CO2* → CO* + O* on Rh(111) by optB88-vdW//rev-vdW-DF2 (remark: not checked against measurements) → reaction energy with each species adsorbed separately -0.86 eV
CH3NC(CH3)O* + O* -> CH3NC(CH2)O* + OH* on Ru (10-11) by rev-vdW-DF2 (remark: not checked against measurements) → reaction energy with each species adsorbed separately 0.33 eV
Re(0001) with 1.0 O per nm² on its terrace, etch step *ReO2 + *O → ReO3(g) (the Re is an adatom, and takes O from the terrace), 1.05 nm² cell by r2SCAN+rVV10 (remark: not checked against measurements) → reaction energy to the adsorbed products, before desorption 0.81 eV, ΔEr to the lowest-energy adsorbed product found 0.76 eV
amorphous SiO2 with 4.1 OH per nm², reaction [C7H17NO2Si]H* + Ru(EtCp)2 → [C7H17NO2Si]Ru(EtCp)* + EtCpH (Ru(EtCp)2 = bis(ethylcyclopentadienyl)ruthenium) at a full inhibitor layer of (3-aminopropyl)triethoxysilane (bound by APTES + H* → SiC7H18NO2* + C2H6O; 1.4 per nm²), 1.45 nm² cell by r2SCAN+rVV10 (remark: not checked against measurements; one patch of a glass that a learned potential made; the separated products may be too high; the slab has a lower form) → energy of the separated products relative to the separated reactants 2.54 eV
the reaction BHN(CH3)2* → N(CH3)2* + BH* on Mo(321) by r2SCAN+rVV10//rev-vdW-DF2 (remark: not checked against measurements) → reaction energy with each species adsorbed separately -0.31 eV
bare (111) face of copper, reaction [C4H9S]* + MoO2Cl2 → Cl* + [C4H9S]MoO2Cl at a full inhibitor layer of butanethiol (bound by BuSH → C4H9S* + ½ H2; 6.1 per nm²), less one molecule per cell,, 1.48 nm² periodic slab model by optB88-vdW//r2SCAN+rVV10 (remark: not checked against measurements) → reaction energy from the separated reactants to the adsorbed products -0.82 eV, energy of the separated products relative to the separated reactants 0.56 eV
a-Si3N4 with an areal density of 4.3 per nm² for NH2 and 4.3 per nm² for NH, reaction N-H* + Ru(EtCp)2 → N-Ru(EtCp)* + EtCpH (Ru(EtCp)2 = bis(ethylcyclopentadienyl)ruthenium) at a full inhibitor layer of acetic acid (bound by AcOH + NH2* → C2H3O2* + NH3; 4.3 per nm²), less one molecule per cell,, 1.16 nm² periodic slab model by optB88-vdW//r2SCAN+rVV10 (remark: not checked against measurements; its edge-sharing tetrahedra may be unusually reactive; one patch of a glass that a learned potential made; the separated products may be too high; the slab has a lower form) → energy of the separated products relative to the separated reactants 2.30 eV
CFO* → CO* + F* on Co(0001) by r2SCAN+rVV10//rev-vdW-DF2 (remark: not checked against measurements) → reaction energy with each species adsorbed separately -1.52 eV
F/Si(100)-(2×1) with F-Si-Si-F dimers, etch step (*Si)2(*SiF)Si• + FNO(g) → (*Si)2(*SiF)SiF + NO(g) (the dangling bond taking F from FNO), lateral cell size: 1.18 nm² by RPBE//r2SCAN+rVV10 (remark: not checked against measurements; other bonds change too) → energy of the separated products relative to the separated reactants -2.42 eV, final-state energy relative to the separated reactants (products still adsorbed) -2.72 eV, desorption energy of the gas-phase product 0.30 eV
the reaction PO* → O* + P* on Al-terminated γ-TiAl(110) by RPBE//rev-vdW-DF2 (remark: not checked against measurements) → reaction energy with each species adsorbed separately -1.94 eV
bare (110) face of tungsten, reaction [S]* + Ta(NtBu)(NMe2)3 → NMe2* + [S]Ta(NtBu)(NMe2)2* (Ta(NtBu)(NMe2)3 = (tert-butylimido)tris(dimethylamido)tantalum) at a full inhibitor layer of butanethiol (bound by BuSH → C4H9* + S* + ½ H2; 2.7 per nm²), 1.48 nm² periodic slab model by rev-vdW-DF2//r2SCAN+rVV10 (remark: not checked against measurements) → reaction energy from the separated reactants to the adsorbed products 0.38 eV
Si0.5Ge0.5(100)-2×1 capped with one F per dimer atom, etch step (*Ge)SiF3 + H(g) → *Ge• + SiHF3(g) (H• breaking the last Si-Ge back bond, from the Si side; once the site has reacted with 2 F2), site with one Si atom initially bonded to three F (1.56, 1.59, 1.59 Å) and one Ge (2.36 Å), 1.22 nm² surface cell by rev-vdW-DF2//r2SCAN+rVV10 (remark: not checked against measurements; its electronic state is in doubt; one random arrangement of the alloy) → E(adsorbed products) − E(separated reactants) -2.36 eV, product desorption energy 0.46 eV